{"compound": "Pd9AgAu2", "space_group": "No. 164", "method": "r2SCAN meta-GGA", "theoretical density [g/cm3]": 13.03, "average nearest-neighbor distance [angstrom]": 2.791, "unit-cell edge length a [angstrom]": 5.590, "lattice constant c [angstrom]": 6.874, "average nearest-neighbor distance around Ag (CN = 12) [angstrom]": 2.800, "average nearest-neighbor distance around Au (CN = 12) [angstrom]": 2.798}
{"compound": "Cs2AuI", "space_group": "Cmcm", "method": "r2SCAN+D3(BJ)", "remark": "doubtful: it includes the strain energy of another functional's geometry", "formation energy [eV/atom]": -1.12}
{"compound": "Ti3Pt2PdIn2Al", "space_group": "No. 38", "method": "HSE06 hybrid DFT", "atomic volume [Å³ per atom]": 16.7}
{"compound": "B2 RhIn", "system": "+0.8% biaxial strain in the (110) plane", "method": "r2SCAN meta-GGA", "lowest zone-center optical phonon frequency (negative if imaginary) [1/cm]": 163.1}